Calculated properties

| Compound | Space group | Theory | Remark | Result | experiment |
|---|---|---|---|---|---|
| CdMn$_{3}$In$_{8}$O$_{16}$ | P-4m2, #115 | r2SCAN+U | the magnetic order is undecided | maximum local magnetic moment 4.16 μ_B; magnetic polarization J 0.16 T; energy gain of the FM state over the most stable alternative spin configuration -7 meV per magnetic atom | - |
| CaPr$_{3}$Te$_{4}$ | Pm-3m, #221 | r2SCAN+rVV10, from the optical spectrum | - | intraband plasma frequency 4.93 eV | - |
| Ca$_{2}$RuC$_{6}$ | R-3m, #166 | DFT-HSE06 | - | static ε$_{r}$ 24.9 | - |
| Mg2ZnS3 | Cmc21 | DFT-r2SCAN | - | high-frequency dielectric constant 4.22; minimum optical phonon frequency at q = 0 81 1/cm; highest zone-centre vibrational frequency including the LO shift 416 1/cm | - |
| Ir$_{3}$Ga$_{3}$P$_{4}$ | Im-3m, #229 | DFT-r2SCAN | - | E$_{f}$ -0.42 eV per atom | - |
| Cu$_{2}$AuVSe$_{4}$(112) | P-42m, #111 | DFT-r2SCAN | may be polar | surface energy 0.54 J/m^2 | - |
| VWTc$_{2}$(311) | Fm-3m, #225 | DFT-PBEsol | - | surface energy 3.48 J/m^2 | - |
| BaSiBr | I-4 | DFT-r2SCAN | - | net magnetic moment μ 0.00 Bohr magnetons per atom | - |
| ScGaO3 | Pna21 | DFT-r2SCAN | - | minimum principal piezoelectric strain coefficient for a field along the polar axis 0.2 pC/N; highest piezoelectric coupling k² for thickness-shear vibration 0.8 %; largest thin-film transverse piezoelectric coefficient e31,f 0.19 C m⁻²; maximum energy harvesting figure of merit e$_{31}$,f²/ε 0.3 GPa | - |
| Sn$_{2}$As$_{3}$P | Imm2, #44 | DFT-r2SCAN | - | E$_{f}$ -0.03 eV per atom | - |
| YSc$_{3}$ | Cmcm, #63 | DFT-r2SCAN | - | net transport spin polarization along the majority-spin direction 0.00 %; ω$_{p}$,min over all directions 0.62 eV; max. eigenvalue of the ω$_{p}$ tensor 2.07 eV; ρλ 50.6 10⁻¹⁶ Ω m²; minimum ρλ over the transport axes 26.9 10⁻¹⁶ Ω m²; ρλ figure of merit along the least favorable axis 209.9 10⁻¹⁶ Ω m² | - |
| SbO2 | Fd-3m | r2SCAN+rVV10 | - | theoretical density 4.92 g cm⁻³; decomposition energy (negative if stable) 611 meV atom⁻¹; atomisation energy per atom 3.79 eV per atom; DOS at E$_{F}$ 0.23 per eV per atom | SbO2 (orthorhombic, Pna21): density 6.64 g/cm³ (298 K); SbO2 (phase not stated): cohesive energy 4.1853 eV per atom (0 K) |